Simulation summary

1. the Si-terminated fluorite CoSi2(111) / 4 atomic planes of bcc Ta(110) / Si-terminated fluorite CoSi2(111) junction, listed from the bottom up, matched at 5:8:5 surface cells, strained by up to 1%, each crystal's close-packed rows turned from the last one's by 25° then 25°, the two leads aligned: DFT-PBEsol (remark: the same calculation in r2SCAN missed its lab check; an idealized interface) work of adhesion (between the Ta and the upper CoSi2) 3.91 J/m²
2. pristine surface of amorphous InGaZnO4, C atom (in C4H10In; bonded to 2 H, C and In; one of 2 alike) of reacted InEt3 (split into C4H10In (on O) and C2H5 (on In)), 0.86 nm⁻² coverage: PBEsol ΔSCF on r2SCAN+rVV10 geometries (remark: its lab check passed, but had no case like this; one small patch, and a learned potential made the glass; other products may be lower) core-level C 1s binding energy (from the vacuum level of the adsorbate-free surface, calibrated to one measured line) 289.71 eV
3. the reaction MoOF* → MoF* + O* on Mo(321): rev-vdW-DF2 Mo-O distance in the transition state (breaking bond) 2.39 Å, magnitude of the transition state's imaginary frequency (rigid slab) 129 cm-1, net Bader charge on the adsorbate in the transition state -0.97 e, zero-point correction to the forward barrier -0.03 eV
4. gas-phase dissociation Ge(OMe)4⁺ → Ge(OMe)3⁺ + OCH3: ωB97M-V//ωB97X-D3(BJ) (remark: not checked against measurements) dissociation energy at 0 K 1.39 eV
5. gas-phase reaction SiH2I2 → SiI2 + H2: optB88-vdW//PBE0-D3(BJ) (remark: not checked against measurements) reaction enthalpy at 298 K 108.2 kJ/mol
6. non-crystalline In–Ga–Zn oxide with [In]:[Ga]:[Zn] = 4:1:1, In atom (bonded to 5 O; 3.80 Å from the defect) at an O vacancy holding one H (charge +1; as H on metal; the missing O was bonded to 1 In and 2 Ga; nearest metals Ga at 1.8 Å, In at 2.3 Å, Ga at 2.7 Å, In at 3.6 Å and In at 3.6 Å): LAK on r2SCAN geometries (remark: such values missed their lab check, which had only other elements; a learned potential made the glass) quadrupole coupling C_Q of ¹¹⁵In -152 MHz
7. same-plane pair of adjacent selenium vacancies in an isolated InSe monolayer: hybrid DFT (HSE06) (remark: not checked against measurements) binding energy (positive if they attract) (between neutral defects) 0.08 eV
8. CNH on Si-terminated CoSi2(111): optB88-vdW//rev-vdW-DF2 (remark: the same calculation in rev-vdW-DF2 missed its lab check) formation energy (against CH4(g), NH3(g) and H2(g)) 2.12 eV
9. AlN (P63mc), ordered alloy with C substituting for 1 of 8 N atoms, wurtzite structure, neutral Al8N7C cell of symmetry Cm: RPBE mean lattice constant a (of the host's cell) 3.158 Å, mean lattice constant c (of the host's cell) 5.127 Å
10. non-crystalline In-Zn oxide of metal composition In:Zn = 1:5, In atom (neighbours O at 2.05, 2.06, 2.10, 2.22 and 2.42 Å; nearest metal Zn at 2.92 Å; 4.22 Å from the defect) at interstitial H (charge 0; as H on metal; nearest metals Zn at 1.7 Å, Zn at 1.7 Å, Zn at 2.4 Å, Zn at 2.5 Å and Zn at 2.9 Å): LAK on r2SCAN geometries (remark: a learned potential made the glass; the structure isn't a minimum in HSE06; this form is never the stable one in HSE06) net s spin on the atom (in its PAW sphere) -0.001 electrons, net p spin on the atom (in its PAW sphere) 0.000 electrons, net d spin on the atom (in its PAW sphere) 0.001 electrons
11. non-crystalline In–Ga–Zn oxide with [In]:[Ga]:[Zn] = 2:1:1, In atom (bonded to 6 O; 3.81 Å from the defect) at an O vacancy holding two H (charge +2; as one H on metal and a hydroxyl; the missing O was bonded to 1 In, 1 Ga and 1 Zn; nearest metals Ga at 1.8 Å, Zn at 2.1 Å, In at 2.1 Å, Ga at 3.0 Å and Zn at 3.6 Å): HSE06 on r2SCAN geometries (remark: such values missed their lab check, which had only other elements; a learned potential made the glass; includes a lasting rearrangement of the glass; the sign means little, as η is near 1) quadrupole coupling C_Q of ¹¹⁵In 94 MHz
12. amorphous Si3N4 with 4.3×10¹⁴ cm⁻² NH2 and 4.3×10¹⁴ cm⁻² NH, reaction N-H* + Ru(EtCp)2 → N-Ru(EtCp)* + EtCpH (Ru(EtCp)2 = bis(ethylcyclopentadienyl)ruthenium) at a full inhibitor layer of methanesulfonic acid (bound by MeSO3H + NH2* → CH3SO3* + NH3; 3.4 per nm²), less one molecule per cell,, 1.16 nm² supercell: r2SCAN+rVV10 (remark: not checked against measurements; a spectator ligand has slipped on or left its metal; an unconfirmed saddle; its edge-sharing tetrahedra may be unusually reactive; one patch of a glass that a learned potential made; the slab has a lower form) transition-state energy (relative to the separated reactants) 2.52 eV, activation barrier (from the adsorbed state) 3.40 eV, shift of the transition-state energy by the inhibitor (inhibited less uninhibited surface, each at its best site) 0.90 eV
13. the reaction CH2CHCCH2* → CH2CHCCH* + H* on Ir(211): r2SCAN+rVV10//rev-vdW-DF2 (remark: the same calculation in rev-vdW-DF2 missed its lab check) activation barrier from the adsorbed reactant 0.41 eV
14. m-ZrO2, point defect Cu_Zr, charge +1, spin 1, about C1 symmetry, nucleus: Zr with 7 O at 2.04 to 2.36 Å, 2.36 Å from the atom with the most spin: r2SCAN on HSE06 geometries (remark: hardly checked against measurements for such a metal; a lower, rearranged state exists; the isotropic part lacks core polarization; in a test radical the isotropic part was over 25% off the all-electron value) axial ⁹¹Zr hyperfine coupling b (A∥ = a + 2b) -0.31 MHz
15. pristine W(110), reaction Hf(NEtMe)4 → C12H31HfN4* + H* (by C-H scission; Hf(NEtMe)4 = tetrakis(ethylmethylamido)hafnium) at a full inhibitor layer of trimethoxy(propyl)silane (bound by Si(nPr)(OMe)3 → SiC5H13O2* + CH2O* + ½ H2; 2.0 per nm²), less one molecule per cell,, 1.48 nm² supercell: optB88-vdW//r2SCAN+rVV10 (remark: not checked against measurements; an unconfirmed saddle; the reference layer relaxed to a lower form) transition-state energy (relative to the separated reactants) -0.86 eV, activation barrier (from the adsorbed state) 0.73 eV, shift of the transition-state energy by the inhibitor (inhibited less uninhibited surface, each at its best site) 1.86 eV
16. F on O's site in amorphous Ga-Zn oxide (Ga:Zn = 1:5), at an O site originally bonded to Zn at 1.90 Å, Zn at 1.95 Å, Zn at 1.99 Å, Zn at 2.06 Å, Fermi level at the conduction band minimum, against ½F2 and ½O2: hybrid DFT (HSE06) (remark: a learned potential made the glass; not checked against measurements; one site in one model; includes a lasting rearrangement of the glass) formation energy (charge -1) 0.37 eV
17. dehydrated amorphous SiO2 with strained, exposed Si sites and 1.4 free OH/nm², surface Si atom (bonded to 4 O, and to N of the adsorbate; 1.5 Å below the adsorbate-free surface's top heavy atom) beside intact adsorbed 1,2,4-triazole, 0.69 nm⁻² coverage: HSE06 ΔSCF on r2SCAN+rVV10 geometries (remark: its lab check passed, but had no case like this; one small patch, and a learned potential made the glass; the surface is metastable, as it has a lower form) core-level Si 2p3/2 binding energy (from the vacuum level of the adsorbate-free surface, calibrated to one measured line) 109.36 eV, core-level Si 2p3/2 binding-energy shift (relative to the substrate's own line) 0.51 eV
18. SiC (P63mc), C-site N impurity at the basal 90° Shockley partial dislocation with Si core, 4H polytype, Burgers vector 1/3⟨1-100⟩, line along ⟨11-20⟩, glide plane (0001), core structure: glide set, with the double-period reconstruction, one defect per 12.3 Å of line: DFT (r2SCAN) (remark: this method missed its lab check in Si) binding energy to the dislocation (positive if they attract, charge +1) 0.36 eV
19. non-crystalline In-Ga oxide of metal composition In:Ga = 1:1, H atom (neighbours In at 1.77 Å (which has 4 O), In at 1.91 Å (5 O); nearest O at 2.34 and 2.67 Å) at an O vacancy holding one H (charge 0; as H on metal; the missing O was bonded to 3 In and 1 Ga; nearest metals In at 1.6 Å, Ga at 2.2 Å, In at 2.3 Å, In at 3.3 Å and Ga at 3.6 Å): HSE06 on r2SCAN geometries (remark: not checked against measurements; a learned potential made the glass; this form is never the stable one in HSE06) isotropic ¹H hyperfine coupling 12.3 MHz, principal ¹H hyperfine value (smallest in size) 10.8 MHz, principal ¹H hyperfine value (middle in size) 11.4 MHz, principal ¹H hyperfine value (largest in size) 14.7 MHz
20. gas-phase reaction TaCl4(NEtMe) → TaHCl4 + MeN=CHMe: ωB97M-V//PBE0-D3(BJ) (remark: not checked against measurements) reaction enthalpy at 298 K 189.3 kJ/mol, Gibbs energy of reaction at 298 K and 1 bar 139 kJ/mol, Gibbs energy of reaction at 500 K and 1 bar 102 kJ/mol, Gibbs energy of reaction at 700 K and 1 bar 66 kJ/mol
21. TiF2/C54-TiSi2(131) (Si/Ti-terminated, axis convention a < b < c): RPBE//rev-vdW-DF2 (remark: the same calculation in rev-vdW-DF2 missed its lab check) formation energy (against Ti(s), HF(g) and H2(g)) -4.62 eV
22. BaPtSi3 (I4mm), crystal structure from r2SCAN: r2SCAN + Boltzmann transport with a constant mean free path (remark: not checked against measurements) transverse orbital magnetoresistance Δρ/ρ (averaged over three axes, with field times mean free path at 100 T nm) 1.3 %, transverse orbital magnetoresistance Δρ/ρ (averaged over three axes, with field times mean free path at 1000 T nm) 34 %, longitudinal orbital magnetoresistance Δρ/ρ (averaged over three axes, with field times mean free path at 100 T nm) 0.58 %, longitudinal orbital magnetoresistance Δρ/ρ (averaged over three axes, with field times mean free path at 1000 T nm) 14 %
23. non-crystalline In-Ga oxide of metal composition In:Ga = 1:5, Ga atom (neighbours O at 1.82, 1.84 and 1.86 Å; nearest metal Ga at 3.00 Å; 1.66 Å from the defect) with the most spin in its sphere at an O vacancy (charge +1; the missing O was bonded to 1 In and 2 Ga; nearest metals Ga at 1.7 Å, In at 1.9 Å, Ga at 2.3 Å, Ga at 3.2 Å and Ga at 3.4 Å): HSE06 on r2SCAN geometries (remark: not checked against measurements; a learned potential made the glass; this method's Ga and In couplings were 30 to 70% too small in two measured radicals; the isotropic part lacks core polarization; this form is never the stable one in HSE06) isotropic ⁶⁹Ga hyperfine coupling 1438 MHz, principal ⁶⁹Ga hyperfine value (smallest in size) 1371 MHz, principal ⁶⁹Ga hyperfine value (middle in size) 1376 MHz, principal ⁶⁹Ga hyperfine value (largest in size) 1567 MHz
24. wz-GaN with a cation-site Sc concentration of 16.7%, (0001) thin film under -1% biaxial strain, one quasirandom Ga40Sc8N48 supercell, monodomain state: DFT-PBEsol (remark: the same calculation in r2SCAN+rVV10 missed its lab check) piezoelectric constant d33,f of a clamped film (along its normal) 2.96 pm/V
25. three-step thermal Ru ALD (Ru(TMM)(CO)3 → NH3 → H2) on Ru(0001), doses: 10 Pa for 2 s then 100 Pa for 10 s then 100 Pa for 10 s, with 5 s purges, tmm: trimethylenemethane: a mean-field microkinetic model on r2SCAN+rVV10//rev-vdW-DF2 (worse than guessing on published processes) (remark: this model missed its lab check; the model has no sink for the precursor's carbon, so any that stays limits growth; self-limited growth) net Ru growth per cycle (400 °C) 3.7 atoms/nm²
26. an O vacancy in amorphous In-Zn oxide (In:Zn = 5:1), mean over 3 sites with 4 In around the O site: hybrid DFT (HSE06) (remark: a learned potential made the glass; probably too shallow; leaves out levels buried in the valence band; some of its traps are shallow in r2SCAN, and may ionise in a larger cell) filled Kohn-Sham defect level relative to the conduction band minimum (charge 0) -0.44 eV
27. gas-phase dissociation AlCl2(OMe)⁻ → AlCl(OMe)⁻ + Cl: ωB97M-V//ωB97X-D3(BJ) (remark: not checked against measurements) dissociation energy at 0 K 3.85 eV
28. ZnO, point defect Pt_Zn, charge +2, spin 1, about C3v symmetry, nucleus: Zn with 4 O at 1.92 to 2.07 Å, 3.04 Å from the atom with the most spin, mean of 3 alike: DD-PBE0 on HSE06 geometries (remark: the ground state is unsure; the isotropic part lacks core polarization) isotropic ⁶⁷Zn hyperfine coupling a -2.43 MHz, axial ⁶⁷Zn hyperfine coupling b (A∥ = a + 2b) 0.07 MHz
29. amorphous HfO2 network, reaction Hf-O + NH3 → Hf-NH2 + H-O of one molecule with one Hf-O bond, at the bond with the most stable TS found: PBE0-D3(BJ) on r2SCAN+rVV10 geometries (remark: barely checked against measurements; a learned potential made the glass; probably about 0.2 eV too low, to judge by coupled cluster on molecules; the search is unsure in glasses with a metal; the attacked bond doesn't fully break; includes the molecule's move from another atom, where it may react more easily) activation barrier (from the molecule's lowest state beside the bond) 0.71 eV
30. the reaction cyclo[CH(CH3)CH2CH2CH2CH2]* → cyclo[C(CH3)CH2CH2CH2CH2]* + H* on Rh(111): optB88-vdW//rev-vdW-DF2 (remark: not checked against measurements) reaction energy (each species adsorbed separately) 0.20 eV
31. hybrid organosilica glass (SiCOH) with CH2 substituted for one in four bridging oxygens (simulation cell Si32C16O48H32), reaction Si-O + H2 → Si-H + H-O of one molecule with one Si-O bond, one representative site, d(Si–O) = 1.63 Å, ∠Si–O–Si = 144°, attacked Si bound to 4 O, leaving O to 2 Si: r2SCAN+rVV10 (remark: the glass is a bond-switching model) zero-point correction to the energy of the molecule beside the bond before it reacts (relative to the free gas and the empty glass) 0.02 eV, zero-point correction to the transition-state energy (relative to the free gas and the empty glass) 0.13 eV, zero-point correction to the reaction energy (from the free gas and the empty glass) 0.26 eV
32. Si(100)-(2×1), with one H on each dimer atom, etch step (*Si)2(*SiH)SiF + HF(g) → (*Si)2SiF2 + *SiH2 (HF breaking the Si-Si dimer bond; biaxially strained by +2%), 1.23 nm² cell: r2SCAN+rVV10 length of the new Si-F bond in the product 1.60 Å, length of the new Si-H bond in the product 1.48 Å